First-principles data

GGA-PBEsol predicts that fcc Cu Σ11 (332)[1-10] symmetric tilt grain boundary containing Ti solute (one solute atom per 1.20 nm²) (remark: the same calculation in r2SCAN missed its lab check) has a segregation energy from a substitutional site in bulk Cu (negative if bound) (most stable site) of -0.32 eV. r²SCAN predicts that Ru at the Cu(111)/TaN(0001) coincidence interface with N-terminated WC-type TaN (one solute atom per 0.66 nm², matched at 4:3 surface cells, rotated by 30°, TaN strained by -0.6% and -0.6%) (remark: not checked against measurements; an idealized interface, with no sites tried inside the TaN) has a segregation energy from a substitutional site in bulk Cu (negative if bound) (most stable site) of -0.24 eV.